First-principles data

## amorphous Si3N4 with 4.3 NH2 and 4.3 NH per nm², reaction N-H* + Ru(EtCp)2 → N-Ru(EtCp)* + EtCpH (Ru(EtCp)2 = bis(ethylcyclopentadienyl)ruthenium) at a full inhibitor layer of butyltrihydroxysilane (bound by Si(nBu)(OH)3 + NH2* → SiC4H11O3* + NH3; 3.4 per nm²), less one molecule per cell,, 1.16 nm² cell
ωB97M-V//r2SCAN+rVV10 results
remark: not checked against measurements; its edge-sharing tetrahedra may be unusually reactive; one patch of a glass that a learned potential made; the reference layer relaxed to a lower form; the slab has a lower form
reaction energy from the separated reactants to the adsorbed products: 1.67 eV

## H atom transfer from adsorbed CH₃NH₂ to the Si-terminated CoSi₂(111) surface, leaving CH₂NH₂*
r2SCAN+rVV10//rev-vdW-DF2 results
remark: not checked against measurements
ΔE_rxn (species adsorbed separately): 0.39 eV

## amorphous HfO₂ with 6.7×10¹⁴ OH/cm², reaction [C2H5O]* + MoCl5 → Cl* + [C2H5O]MoCl4 at a full inhibitor layer of ethanol (bound by EtOH + OH* → C2H5O* + H2O; 5.9 per nm²), less one molecule per cell,, 1.19 nm² cell
r2SCAN+rVV10 results
remark: not checked against measurements; one patch of a glass that a learned potential made; the separated products may be too high
ΔE_rxn (separated reactants → separated products): -0.90 eV

## the reaction Al(CH3)3I* → Al(CH3)3* + I* on Mo(111)
RPBE//rev-vdW-DF2 results
remark: this method puts whole depositions too far uphill
ΔE_rxn (species adsorbed separately): -1.97 eV

## amorphous SiO2 with 4.1 F per nm², reaction HfCl4 → HfCl3* + Cl* (opening one of the surface's Si-O bonds), 1.45 nm² cell
ωB97M-V//r2SCAN+rVV10 results
remark: not checked against measurements; one patch of a glass that a learned potential made; the slab has a lower form
reaction energy from the separated reactants to the adsorbed products: -0.64 eV

## amorphous Al2O3 with 7.2 OH per nm², reaction [C2H2N3]* + Mo(CO)6 → [C2H2N3]Mo(CO)5* + CO at a full inhibitor layer of 1,2,4-triazole (bound by triazole + OH* → C2H2N3* + H2O; 2.7 per nm²), less one molecule per cell,, 1.11 nm² cell
optB88-vdW//r2SCAN+rVV10 results
remark: not checked against measurements; one patch of a glass that a learned potential made; the slab has a lower form
reaction energy from the separated reactants to the adsorbed products: -0.24 eV

## Br ligand loss on Al/Sc-terminated Al₃Sc(111) (Al(CH₃CH(CH₂)CH₃)Br₂* → Al(CH₃CH(CH₂)CH₃)Br* + Br*)
optB88-vdW//rev-vdW-DF2 results
remark: this method puts whole depositions too far uphill
ΔE_rxn (species adsorbed separately): -0.14 eV

## CHOH(ads) → CH(ads) + OH(ads) on γ-TiAl(110) with Al termination
r2SCAN+rVV10//rev-vdW-DF2 results
remark: not checked against measurements; the slab's lower magnetic state isn't used
ΔE_rxn (species adsorbed separately): -2.22 eV